Calculated properties

Crystal, Symmetry, Case, Functional, Remark, Result
a-InGaZnO (In:Ga:Zn = 1:4:1), -, "Ga atom (bonded to 4 O at 1.83 to 1.89 Å) (the higher in coupling of 2 such), pristine, quenched model 3", HSE06 on r2SCAN geometries, such values missed their lab check; a learned potential made the glass, ⁷¹Ga C_Q -13.1 MHz
gas-phase MoI4 + Zn(C2H5)2 ligand-exchange product complex before dissociation into Mo(C2H5)I3 and Zn(C2H5)I, -, spin multiplicity 3, PW6B95-D3(BJ)//ωB97X-D3(BJ), not checked against measurements, ΔH_298 with respect to the isolated reactants -142.8 kJ/mol
c-boron nitride, -, "C_B, M_tot = 1 μ_B at q = 0, M_tot = 0 μ_B at q = -1", DFT (r2SCAN), "one charge is never the lowest (negative U); from an extrapolated curve; such barriers missed their lab check, and real ones can be far lower", "height of the crossing point above the initial-state minimum in the configuration coordinate diagram, hole capture at q = -1 0.76 eV"
amorphous In-Zn oxide (In:Zn = 2:1), -, "O atom (bonded to 1 In and 3 Zn; 2.49 Å from the defect) at interstitial H (charge -1; as a hydroxyl; nearest metals Zn at 2.4 Å, Zn at 2.5 Å, Zn at 2.5 Å, Zn at 2.6 Å and In at 3.0 Å)", HSE06 on r2SCAN geometries, "such values missed their lab check; a learned potential made the glass; it may ionize in a larger cell; metals trap two of the electrons, and in HSE06 such forms are almost never as stable as charge +1; the sign means little, as η is near 1", electric quadrupole coupling constant C_Q of the O-17 nucleus -2.92 MHz
beta-silicon nitride, P63/m, "Si_N-H_i associate, N site with Si coordination number 3 and average bond distance 1.74 Å, supercell moment 0 μB for charge 0, 1 μB for charge -1", DD-r2SCAN, one charge is never the lowest (negative U); such values missed their lab check, "lattice relaxation energy in charge state 0, starting from the relaxed structure of charge state -1 1.83 eV; lattice relaxation energy in charge state -1, starting from the relaxed structure of charge state 0 1.12 eV"
C-type scandium oxide, -, "H_i, charge state -1, C3 symmetry", DFT (r2SCAN), -, "average H–Sc bond length (3 bonds of the defect H, 80-site supercell, single k-point) 2.086 angstrom; net integrated spin magnetization 0 Bohr magnetons"
a-InGaZnO (In:Ga:Zn = 10:1:1), -, nearest metal to an H on metal at an O vacancy holding one H (charge +1), HSE06 on r2SCAN geometries, "such values missed their lab check, which had only other elements; a learned potential made the glass", "mean magnitude of the ¹¹⁵In quadrupolar coupling constant C_Q over 15 sites where that atom is In 205 MHz; min. absolute ¹¹⁵In QCC (C_Q, 15 In sites) 68 MHz; magnitude of the ¹¹⁵In NQCC C_Q, highest of 15 In-occupied sites 422 MHz; 1σ spread in the magnitude of C_Q(¹¹⁵In) across 15 In sites 101 MHz; mean ¹¹⁵In abs(C_Q), 10 sites bonded to 4 O and 1 H 211 MHz"
(0001) face of bare cobalt, -, "ordered monolayer of the phosphonic acid C7H9O3P (R-PO(OH)2 → RPO3H* + ½ H2, R = benzyl), 3.81 × 10¹⁴ molecules/cm², 2 per cell", BEEF-vdW on rev-vdW-DF2 geometries, not checked against measurements; uncertain by about 0.2 μB, adsorption-induced change in the spin magnetic moment of the ferromagnetic slab -0.1 μB per molecule